Computed values

PBE predicts that GaBP2 in P-4m2 has a transverse speed of sound in a polycrystal of 4.696 km/s and an elastic Debye temperature of 613.7 K.